Calculated properties

formula  space group  method  magnetisation [T]  spin polarisation at Fermi level [%]
Fe<sub>14</sub>RhIr  P4/mmm  r2SCAN meta-GGA  2.38  -60